Task: estimate the DFT (LDA) result for NaCaBi (space group F-43m).
Answer: electron effective mass 0.13 m_e

Task: estimate the r²SCAN+rVV10 result for GeSe2O8 (space group C2/m).
Answer: electron effective mass 0.54 m_e

Q: What does r²SCAN+D3(BJ) give for Au2BrI (space group P-421m) (remark: doubtful)?
A: The electron effective mass is 0.58 m_e.

Q: What does DFT-PBEsol give for Sc3InYN5 (space group R3m)?
A: The electron effective mass is 0.34 m_e.

Task: estimate the hybrid DFT (HSE06) result for Pb8S3SeTe4 (space group R-3m).
Answer: electron effective mass 0.15 m_e

Q: What does DFT-PBEsol give for Na3VS3Se (space group R3m)?
A: The electron effective mass is 2.88 m_e.

Q: What does DFT-PBEsol give for LiSr2NS (space group P4/mmm) (remark: doubtful: the gap is so narrow that the bands may be inverted)?
A: The electron effective mass is 0.20 m_e.

Q: What does DFT (LDA) give for BiSbSTe2 (space group Cm)?
A: The electron effective mass is 0.14 m_e.